Calculated properties

Q: What does PBE0-D3(BJ) give for the gas-phase reaction ZnCl(dmp) → ZnCl + dmp (dmp: 3-dimethylaminopropyl)?
A: The Zn-C distance to the leaving ligand in the reactant is 1.952 Å, the Zn-N distance to the leaving ligand in the reactant is 2.231 Å, the total Wiberg-Mayer bond order to the leaving ligand is 0.69, the Bader charge on the leaving ligand in the reactant is -0.30 e and the electronic dissociation energy to unrelaxed fragments is 388 kJ/mol.